{"compound": "BaRh3Al2", "space_group": "#191", "method": "WC", "remark": "doubtful: it includes the strain energy of another functional's geometry", "ΔEf [eV/atom]": -0.69}